First-principles data

When TiMoMn<sub>4</sub> (F-43m) (biaxial ε<sub>∥</sub> = +0.8%, (001) plane) is calculated with MACE-MPA-0 (machine-learned potential), the volume is 12.7 Å³ per atom.

We ran PET-OMat-S (machine-learned potential) on GeSi<sub>4</sub>C<sub>4</sub>Sn (I-4) and found that its volume is 13.4 Å³ per atom.

We ran PET-MAD-S 1.6 (machine-learned potential) on Pb<sub>4</sub>GaTaO<sub>8</sub> (Cmmm) and found that its volume is 14.3 Å³ per atom.

We ran MACE-MPA-0 (machine-learned potential) on NiPd (Pmma) (under 9 GPa) and found that its volume is 12.7 Å³ per atom.

We ran GFN1-xTB (tight binding) on niobium disulfide (P6<sub>3</sub>/mmc) (uniaxially strained by -2% along [11-20]) (remark: doubtful: it relaxed to a cell whose proportions differ from the given one's by over 8%) and found that its volume is 15.3 Å³ per atom.

When Ti6IrBi (Pm-3) (at 6 GPa) is calculated with vdW-DF-cx, the volume is 15.9 Å³ per atom.

When Ag<sub>8</sub>CuIn<sub>3</sub> (P3m1) is calculated with DFT-PBEsol, the volume is 18.1 Å³ per atom.

When ZrTiC<sub>2</sub> (P-3m1) is calculated with vdW-DF-cx, the volume is 11.5 Å³ per atom.

When arsenic trichloride (R-3) is calculated with r²SCAN+D3(BJ), the volume is 29.9 Å³ per atom.

When ScAlSi<sub>2</sub> (P-3m1) is calculated with DFT (LDA), the volume is 16.9 Å³ per atom.

We ran PET-OMat-S (machine-learned potential) on Sr<sub>2</sub>GaSe<sub>4</sub> (P2<sub>1</sub>/c) and found that its volume is 28.5 Å³ per atom.

When MnNiS2O8 (P-3m1) is calculated with DFT (r2SCAN), the volume is 11.5 Å³ per atom.